compound; case; method; remark; change in potential energy ΔU at t = 34.7 fs [eV]; change in potential energy ΔU at t = 39 fs [eV]; change in potential energy ΔU at t = 62.5 fs [eV]; change in potential energy ΔU at t = 110.1 fs [eV]; change in potential energy ΔU at t = 181.9 fs [eV]; change in potential energy ΔU at t = 223.9 fs [eV]
fluorinated monoclinic HfO2(-111), with 18.3 F per nm², after 4.6 exchanges per nm² of O for 2 F; one impact of a neutral 25 eV Ar atom, incident along the normal, on a line that passes 0.85 Å from F 2.1 Å below the top and 1.61 Å from Hf 2.9 Å below the top, slab at 0 K, depths below the host's highest atom, negative above it; r²SCAN molecular dynamics; "the total energy wasn't well conserved; one trajectory, not a mean"; 7.22; 7.23; 11.24; 15.38; 11.92; 10.30